DFT results

orthorhombic germanium monosulfide in Pnma, +2.4% biaxial strain in the (100) plane
functional: HSE06@PBE
calculated electronic band gap: 1.9 eV
observed: unstrained GeS (Pnma): band gap 1.8 eV (300 K)

NbV3Li3O8 in C2/m
functional: PBE+U
DOS near EF (about ±0.4 eV): 0.132 states/eV per atom
spin polarisation of the electronic states near the Fermi level: -0.59 %
largest local spin magnetic moment μ_spin: 1.977 μB

PtNi3Si4 in Pm, +1.5% biaxial strain in the (001) plane
functional: GFN1-xTB (tight binding)
remark: doubtful: it relaxed to a cell whose proportions differ from the given one's by over 8%
volume per atom: 15 Å³ per atom

Ti2TaC2N in I4mm
functional: PBE
remark: doubtful: it includes the strain energy of another functional's geometry
ΔEf: -1.1 eV/atom